Computed values

Formula, Space group, System, Theory, Remark, Result
a-Al2O3 with a surface OH coverage of 7.2 per nm², -, "GaCl3 adsorbed on a full inhibitor layer of (dimethylamino)trimethylsilane (bound by SiMe3(NMe2) + H* → SiC3H9* + C2H7N; 2.7 per nm²), less one molecule per cell,, slab cell with a surface area of 1.11 nm²", rev-vdW-DF2//r2SCAN+rVV10, not checked against measurements; one patch of a glass that a learned potential made; the slab has a lower form, molecular adsorption energy (negative if bound) -1.92 eV
[Cu(C3H6NO2)(H2O)] in water, -, "T-shaped, singlet, ligand bound by 1 amine N and 1 carboxyl O; ligand, in any protonation state: L-alaninate", ωB97M-V/SMD//B3LYP-D4 with 12 explicit outer waters, -, total intrinsic atomic orbital charge on the outer waters -0.04 e
AsO2 + Br⁺ + 2e⁻ channel in the electron ionization of gas-phase AsO2Br, -, -, CCSD(T)//ωB97X-D3(BJ), not checked against measurements, thermochemical threshold energy at 0 K 13.79 eV
bare W(110), -, "MoO2Cl2 adsorbed on a full inhibitor layer of acetic acid (bound by AcOH → C2H3O2* + ½ H2; 7.4 per nm²), less one molecule per cell,, 1.48 nm² cell", transition-state theory on rev-vdW-DF2//r2SCAN+rVV10, "not checked against measurements; the inhibitors move aside, over an unknown barrier; with estimated vibrations", Arrhenius activation energy of molecular desorption (400 °C) 0.82 eV; log10 of the rate constant of molecular desorption in s⁻¹ (250 °C) 10.1; log10 of the rate constant of molecular desorption in s⁻¹ (400 °C) 11.9; log10 of the rate constant of molecular desorption in s⁻¹ (550 °C) 13.0
TiN(111) with θ(O) = 1 at the next N sites and θ(H) = 1/3 on top of the O, -, "reaction OH* + EtOH → OEt* + H2O (EtOH = ethanol), A = 0.93 nm², P = 10 Pa", transition-state theory on optB88-vdW//r2SCAN+rVV10, r2SCAN+rVV10 missed its lab check on sticking probabilities, Arrhenius activation energy of the reaction from the adsorbed state (250 °C) 2.30 eV; log10 of the rate constant of the reaction from the adsorbed state in s⁻¹ (250 °C) -10.0; log10 of the reverse rate constant in s⁻¹ (250 °C) -11.6; log10 of the reaction probability per collision (250 °C) -19.6
Ti_Mo–H_ad complex in free-standing monolayer 2H-MoTe2, -, -, HSE06 hybrid DFT, the same atoms are lower as another defect; such values missed their lab check, transition level above valence band (+1/0) -0.06 eV; transition level below conduction band (+1/0) 1.63 eV; transition level relative to the vacuum level (+1/0) -5.28 eV; transition level above valence band (0/-1) 0.64 eV; transition level below conduction band (0/-1) 0.93 eV; transition level relative to the vacuum level (0/-1) -4.57 eV
Al(CH3CH(CH2)CH3)2 adsorbed on Al-terminated Al3Ta(110), -, -, rev-vdW-DF2, "this method missed its lab check; some starts fell apart, so it may be short-lived", "formation energy (against Al(s), CH4(g) and H2(g)) 4.24 eV"
O-site Cl dopant in amorphous InGaZnO (In/Ga/Zn = 2/3/1), -, "E_F at CBM, vs. ½Cl2 and ½O2, original O-site coordination: 1 Ga (1.83 Å) + 2 In (2.01, 2.33 Å)", DD-PBE0, a learned potential made the glass; not checked against measurements; one site in one model, formation energy (charge +1) 2.79 eV
M-phase (P21/c) ZrO2 (-111) film with 6 layers of metal ions and vacuum on both sides, -, "bare, doped with 1 Ti for Zr per 44 Å² cell, dopants in the outermost cation layer", r2SCAN+rVV10, this method missed its lab check, segregation energy from the film's middle (negative if favorable) -0.168 eV per Ti
"single Ru adatom on freestanding graphene with a divacancy passivated by 4 H atoms, one per edge atom", -, -, rev-vdW-DF2 on r2SCAN+rVV10 geometries, the same calculation in r2SCAN+rVV10 missed its lab check; a lower state that displaces an atom of the sheet isn't counted, "binding energy (at its deepest site, against the free atom, positive if bound) 3.91 eV; energy relative to an adatom on the pristine sheet (at its deepest site) -2.08 eV"
vacuum-separated ZrO2 (101) slab containing 8 cation planes and constructed from the non-centrosymmetric orthorhombic structure (space group Pca2_1), -, "polarization along c, 1 F⁻ adsorbed on the positive surface and 1 H⁺ on the negative surface per 37 Å² cell", r2SCAN+rVV10, the same calculation in HSE06 missed its lab check; sensitive to the arrangement of H; the k-mesh can miss a band edge, "ionisation energy (from the bulk band edge, polarization's positive face) 6.86 eV; ionisation energy (from the bulk band edge, polarization's negative face) 6.20 eV"
OH adsorbed on Rh(111) precovered with 9.9 O per nm², -, 1.01 nm² cell, r2SCAN+rVV10//rev-vdW-DF2, "the same calculation in rev-vdW-DF2 missed its lab check on clean surfaces; the layer rearranges into a higher form than its reference, and a lower one may exist; the search may have missed a lower arrangement of the layer; the slab's lower magnetic state isn't used", formation energy (against H2O(g) and H2(g)) 0.63 eV; change in adsorption energy from the clean surface (positive if weaker) 0.81 eV
Ge(100)-(2×1):H with one H per dimer atom versus amorphous SiO2 with 4.1 OH nm⁻², -, "initial uptake of Ge2H6 with no inhibitor, at 10 Pa precursor", transition-state theory on r2SCAN+rVV10 (no better than guessing on published processes), "this method missed its lab check on sticking probabilities; first steps on ideal surfaces, not a film's selectivity; one patch of a glass that a learned potential made; the slab has a lower form; this approach missed its lab check on selectivity; uptake on H-terminated Ge may be too low", log10 of the uptake rate on H-terminated Ge over that on SiO2 (400 °C) -0.9; log10 of the uptake rate on H-terminated Ge over that on SiO2 (500 °C) -0.7; log10 of the uptake rate on H-terminated Ge over that on SiO2 (600 °C) -0.6
glassy In2O3, -, "In atom (bonded to 5 O; 3.22 Å from the defect) at interstitial H (charge -1; as a hydroxyl; nearest metals In at 2.6 Å, In at 2.7 Å, In at 3.0 Å, In at 3.1 Å and In at 3.2 Å)", r2SCAN meta-GGA, "such values missed their lab check, which had only other elements; a learned potential made the glass; it may ionize in a larger cell; metals trap two of the electrons, and in HSE06 such forms are almost never as stable as charge +1; includes a lasting rearrangement of the glass", quadrupole coupling C_Q of ¹¹⁵In 265 MHz; field-gradient asymmetry η 0.66
w-AlN, -, "substitutional phosphorus impurity at the aluminum site, charge +1, spin 1/2, about Cs symmetry, nucleus: Al with 4 N at 1.88 to 1.90 Å, 5.18 Å from the atom with the most spin, mean of 2 alike", r2SCAN on HSE06 geometries, this charge is never the stable one; the isotropic part lacks core polarization, isotropic ²⁷Al hyperfine coupling a 13.4 MHz; axial ²⁷Al hyperfine coupling b (A∥ = a + 2b) 0.58 MHz
Al adatom on the Al-terminated (100) surface of CsCl-type RuAl, -, "lowest-energy termination, no surface reconstruction", RPBE + transition-state theory with r2SCAN vibrations, the same calculation in r2SCAN missed its lab check on pure metals' adatoms; uses lower magnetic states in which it wasn't relaxed, log10 of the defect's own diffusion coefficient in cm²/s at 300 °C -6.1; log10 of the surface mass-transport diffusivity δD in cm³/s at 100 °C (stoichiometric crystal) -39.0; log10 of the surface mass-transport diffusivity δD in cm³/s at 300 °C (stoichiometric crystal) -28.5; log10 of the surface mass-transport diffusivity δD in cm³/s at 400 °C (stoichiometric crystal) -25.6
the reaction H2O* → OH* + H* on Mo(110) precovered with 15.2 O per nm², -, 1.12 nm² cell, harmonic transition-state theory on RPBE//rev-vdW-DF2, "the surface itself rearranges; the barrier may be too high, as the path starts above the reactants' lowest state; the layer rearranges into a higher form than its reference, and a lower one may exist", "log10 of the forward rate constant in s⁻¹ (200 °C) -29.3; log10 of the forward rate constant in s⁻¹ (300 °C) -22.1; log10 of the forward rate constant in s⁻¹ (400 °C) -17.0; log10 of the backward rate constant in s⁻¹ (300 °C, per site at unit coverages) -13.4"
"monoclinic (P21/c) Hf0.5Zr0.5O2 with Al on 12.5% of the cation sites, Ge on 6.25% of the cation sites and compensating vacancies on 3.12% of the O sites", -, "stress-free, one quasi-random Hf13Zr13Al4Ge2O62 cell", DFT (PBEsol), not checked against measurements, shortest edge of the pseudocubic cell 5.078 Å; middle edge of the pseudocubic cell 5.110 Å; longest edge of the pseudocubic cell 5.264 Å
formation of [Ga(CH5N)(H2O)5]³⁺ from [Ga(H2O)6]³⁺ and CH5N in water with loss of H2O, -, "ligand, in any protonation state: methylamine", DLPNO-CCSD(T)/CBS//B3LYP-D4 plus ωB97M-V/SMD solvation with no outer waters, the same calculation in ωB97M-V/SMD missed its lab check; the method's mean absolute error on like measurements is 9.5 log units, log10 of the binding constant at 25 °C 7.6
glassy Ga2O3, -, "O atom (bonded to 3 Ga; 3.56 Å from the defect) (the lower in coupling of 2 such) at an O vacancy holding two H (charge 0; as two H on metals; the missing O was bonded to 3 Ga; nearest metals Ga at 1.8 Å, Ga at 1.8 Å, Ga at 2.5 Å, Ga at 3.1 Å and Ga at 3.5 Å)", LAK on r2SCAN geometries, such values missed their lab check; a learned potential made the glass, quadrupole coupling C_Q of ¹⁷O 4.20 MHz
"B/P co-doped amorphous silica (3 B and 2 P per 14 Si, Si28B6P4O75 supercell)", -, "reaction P-O + NH3 → P-NH2 + H-O of one molecule with one P-O bond, lowest among the bonds of this kind examined", rev-vdW-DF2 on r2SCAN+rVV10 geometries, "barely checked against measurements; the glass is a bond-switching model; probably about 0.2 eV too low, to judge by coupled cluster on molecules", transition-state energy (relative to the free gas and the empty glass) 0.79 eV
"H_i defect in amorphous Ga-Zn oxide, cation ratio Ga:Zn = 1:5", -, "q = 0, H–Zn = 1.68 and 1.83 Å, nearest O at 2.45 Å from H", r2SCAN meta-GGA, a learned potential made the glass, Bader charge of H -0.27 e
CFO adsorbate on Ir(111), -, -, RPBE//rev-vdW-DF2, the same calculation in rev-vdW-DF2 missed its lab check, "formation energy (against H2O(g), CH4(g), HF(g) and H2(g)) 2.23 eV"
CuAl2, I4/mcm, "(110) surface, outer planes as cut: Al/Al2/Al/Cu2 at depths of 0.0/1.4/2.7/3.5 Å, axes: 6.0 × 6.0 × 4.9 Å", rev-vdW-DF2, not checked against measurements, work function 4.37 eV
gas-phase reaction Pd(OAc)2 → Pd(OAc) + OAc, -, -, a collision-limit estimate on r2SCAN-D4//PBE0-D3(BJ), not checked against measurements, log10 of an upper bound on the high-pressure rate constant in s⁻¹ (200 °C) -17.0; log10 of an upper bound on the high-pressure rate constant in s⁻¹ (300 °C) -10.4; log10 of an upper bound on the high-pressure rate constant in s⁻¹ (400 °C) -5.7
isolated neutral Ar–Au atom pair, -, "lowest electronic state found, classical scattering, repulsive part of the potential, vs. center-of-mass energy", scalar-relativistic CCSD(T), not checked against measurements, momentum-transfer cross section (at 100 eV) 4.36 Å²; momentum-transfer cross section (at 300 eV) 2.72 Å²; momentum-transfer cross section (at 1000 eV) 1.50 Å²
Si32P4O74 model of phosphosilicate glass with one phosphorus atom per eight silicon atoms, -, "reaction Si-O + H2O → Si-OH + H-O of one molecule with one Si-O bond, lowest among the bonds of this kind examined", rev-vdW-DF2 on r2SCAN+rVV10 geometries, "barely checked against measurements; the glass is a bond-switching model; probably about 0.2 eV too low, to judge by coupled cluster on molecules", transition-state energy (relative to the free gas and the empty glass) 0.24 eV
amorphous In-Ga-Zn oxide (In:Ga:Zn = 1:3:6), -, "Zn atom (neighbours O at 1.91, 1.96, 1.98 and 2.01 Å; nearest metal Zn at 2.86 Å; 3.26 Å from the defect) at interstitial H (charge 0; as H on metal; nearest metals Ga at 1.8 Å, Ga at 2.5 Å, Zn at 2.7 Å, Zn at 3.1 Å and Zn at 3.3 Å)", LAK on r2SCAN geometries, a learned potential made the glass; the isotropic part lacks core polarization; this form is never the stable one in HSE06, isotropic ⁶⁷Zn hyperfine coupling -9.1 MHz; principal ⁶⁷Zn hyperfine value (smallest in size) -7.6 MHz; principal ⁶⁷Zn hyperfine value (middle in size) -9.2 MHz; principal ⁶⁷Zn hyperfine value (largest in size) -10.5 MHz
cubic Y2O3, Ia-3, interstitial Au, DD-RSH-CAM, "a lower state may be missing; spin-orbit coupling matters here, and is left out; the carriers may be the host's own; less sure for a partly filled d or f shell; an unsure finite-size correction; a charge may not be stable; the host's gap may be too wide; this method missed its lab check", transition level above valence band (+5/+4) 0.87 eV; transition level below conduction band (+5/+4) 6.21 eV
"OH-covered Cu2O(100) (5.6 bridging OH per nm²), a model for native Cu oxide", -, "reaction AlMe3 → C3H8Al* + H* (by C-H scission; AlMe3 = trimethylaluminium), A = 1.43 nm², P = 10 Pa", transition-state theory on HSE06-D3(BJ)//r2SCAN+rVV10, r2SCAN+rVV10 missed its lab check on sticking probabilities; a lower path may exist; with estimated vibrations, log10 of the rate constant of the reaction from the adsorbed state in s⁻¹ (250 °C) -2.0
substitutional defect Bi_Sn in an unsupported 1T-SnS2 sheet one monolayer thick, -, -, rev-vdW-DF2, not checked against measurements, formation energy when neutral (from solid Bi and α-Sn) 1.31 eV
a-GaZnO (Ga:Zn = 2:1), -, "O atom (bonded to 3 Ga; 3.98 Å from the defect) at an O vacancy (charge 0; the missing O was bonded to 3 Ga; nearest metals Ga at 1.4 Å, Ga at 1.6 Å, Ga at 2.3 Å, Zn at 3.2 Å and Ga at 3.3 Å)", r2SCAN meta-GGA, not checked against measurements; a learned potential made the glass; with the core hole its sign may differ, initial-state O 1s binding-energy shift (relative to its element's mean in the defect-free film) 0.86 eV; initial-state O 1s binding-energy shift (relative to the same atom without the defect) 0.44 eV